Simulation summary

| formula | space group | theory | result |
|---|---|---|---|
| UBa2Li2S5 | No. 12 | HSE06 hybrid DFT | calculated band gap 2.3 eV |
| Rb$_2$MgPa$_2$Te$_6$ | #12 | r²SCAN+rVV10 | Rb 4p orbital occupancy per atom 6.0; occupied Rb 4p band center relative to the valence band maximum -11.89 eV; Pa 6d orbital occupancy per atom 2.5; Pa 5f orbital occupancy per atom 1.8; occupied Pa 5f band center relative to the valence band maximum -0.68 eV; Te 5s orbital occupancy per atom 1.7 |
| C$_{18}$H$_{14}$BrN$_3$O$_2$S | #2 | r²SCAN+rVV10 | E$_f$ -0.1 eV per atom |
| ScCo$_2$As$_2$ | #129 | r2SCAN meta-GGA | plasma frequency ω$_p$ 4.01 eV; rms band velocity at the Fermi level 4.26 ×10⁵ m/s; λ × ρ$_0$ 13.8 ×10⁻¹⁶ Ω m²; minimum plasma frequency 2.78 eV; largest principal plasma frequency 4.50 eV; ρλ along the most favorable axis 11.1 ×10⁻¹⁶ Ω m² |
| NiPd4AlAs | P4/mmm | r2SCAN meta-GGA | electronic density of states at the Fermi level N(E$_F$) 0.17 per eV per atom |
| Co3Cu2Ga8 | Cmmm | r2SCAN meta-GGA | reflectance dip wavelength 630 nm; R at the reflectance dip 48 % |
| NaBaNiH$_3$ | #194 | r2SCAN meta-GGA | d$_{NN}$(Ni–H) 1.58 Å; d$_{NN}$(Na–H) 2.32 Å; d$_{NN}$(Ba–Ni) 2.87 Å |
| Ba2Sn7 | R-3m | r2SCAN meta-GGA | closest Sn–Sn contact distance 3.17 Å; d$_{NN}$(Ba–Sn) 3.74 Å |
| Ca2TiWO6 | P21/c | r²SCAN+U | mean net atomic charge of Ca from Bader analysis 1.60 e; mean net atomic charge of Ti from Bader analysis 2.35 e; mean net atomic charge of W from Bader analysis 2.51 e; mean net atomic charge of O from Bader analysis -1.34 e |
| NaAg5Br6 | C2/m | r²SCAN+rVV10 | CBM effective mass 0.24 mₑ |
| Cr4PuSe8 | R-3m | r2SCAN meta-GGA | orbital-resolved DOS at E$_F$ for Cr 3d (eV⁻¹ per Cr atom) 0.23; orbital-resolved DOS at E$_F$ for Pu 6d (eV⁻¹ per Pu atom) 0.034; orbital-resolved DOS at E$_F$ for Pu 5f (eV⁻¹ per Pu atom) 4.41; orbital-resolved DOS at E$_F$ for Se 4p (eV⁻¹ per Se atom) 0.38 |
| Sc$_3$AuAl$_3$Si$_2$ | #189 | r2SCAN meta-GGA | calculated E$_{gap}$ with SO coupling 0.00 eV |